Simulation summary

## gaseous TiF, name: titanium monofluoride
r²SCAN-D4//ωB97X-D3(BJ) results
remark: the doublet is spin-contaminated, so the true gap may differ much
electronic energy of the doublet relative to the quartet: 0.49 eV

## gas-phase elimination of atomic hydrogen from AlH(OH)2⁺ yielding Al(OH)2⁺
ωB97M-V//ωB97X-D3(BJ) results
remark: not checked against measurements; a structure keeps a stray imaginary mode
ΔE of dissociation at 0 K: 0.17 eV

## 4H-SiC (P63mc), Fe on Si's site, 4H polytype, hexagonal (h) Si site, neutral, 1e20 defects/cm³
HSE06 (partly with r²SCAN force constants) + T-matrix and Boltzmann transport results
remark: the same calculation in r2SCAN missed its lab check; from a small supercell, whose images affect the defect strongly
mean phonon-defect scattering rate τ⁻¹ at a frequency of 2 THz: 0.12 ns⁻¹
mean phonon-defect scattering rate τ⁻¹ at a frequency of 3 THz: 0.69 ns⁻¹
mean phonon-defect scattering rate τ⁻¹ at a frequency of 4 THz: 2.9 ns⁻¹
mean phonon-defect scattering rate τ⁻¹ at a frequency of 6 THz: 55 ns⁻¹
mean phonon-defect scattering rate τ⁻¹ at a frequency of 8 THz: 130 ns⁻¹
mean phonon-defect scattering rate τ⁻¹ at a frequency of 12 THz: 64 ns⁻¹

## α-cristobalite SiO2(101) with 4.9 F per nm², ligand transfer F* + In(CH3)3 → CH3* + InF(CH3)2, which hands CH3 to a top Si atom (originally bonded to 3 O and 1 F), 1.63 nm² cell
transition-state theory on ωB97M-V//r²SCAN+rVV10 results
remark: r2SCAN+rVV10 missed its lab check on barriers
log10(rate/s⁻¹) per free site, from the gas at 1 Torr and 150 °C: -6.8
log10(rate/s⁻¹) per free site, from the gas at 1 Torr and 250 °C: -5.7
log10(rate/s⁻¹) per free site, from the gas at 1 Torr and 350 °C: -4.9
log10 k (k in s⁻¹) at 150 °C, starting from the adsorbed state: 0.0
log10 k (k in s⁻¹) at 250 °C, starting from the adsorbed state: 2.1
log10 k (k in s⁻¹) at 350 °C, starting from the adsorbed state: 3.5

## elementary step SiHF3* → SiHF2* + F* at the Ni/Si-terminated (111) surface of NiSi
harmonic transition-state theory on optB88-vdW//rev-vdW-DF2 results
remark: the same calculation in rev-vdW-DF2 missed its lab check on barriers
log10 of the rate constant of the forward reaction in s⁻¹ at 200 °C: 2.5
log10 of the rate constant of the forward reaction in s⁻¹ at 300 °C: 4.1
log10 of the rate constant of the forward reaction in s⁻¹ at 400 °C: 5.3
300 °C reverse rate constant per site at unit coverages, log10(k/s⁻¹): -3.0
log10 of the fraction of gas-phase collisions with the surface that lead to reaction at 300 °C: -8.5

## appearance of Cl⁺ from gaseous SbCl4 under electron impact (co-products: SbCl3 + 2 e⁻)
PBE0-D3(BJ)//ωB97X-D3(BJ) results
remark: not checked against measurements
minimum energy thermochemically required for the reaction at 0 K: 13.99 eV

## amorphous InGaZnO4 of low density (5.53 g/cm³), Ga atom (bonded to 4 O at 1.82 to 1.91 Å), defect-free, quenched sample 6
LAK on r²SCAN geometries results
remark: such values missed their lab check; a learned potential made the glass; the sign means little, as η is near 1
⁷¹Ga quadrupole coupling C_Q (eQV_zz/h): 17.8 MHz

## hydroxylated m-HfO2(001) (7.6 bridging OH nm⁻²) after exchange of 5.7 OH nm⁻² for Cl, 1.05 nm² cell
RPBE//r²SCAN+rVV10 results
ΔE_vac vs. the unmodified surface (referenced to the potential deep in the slab): 1.45 eV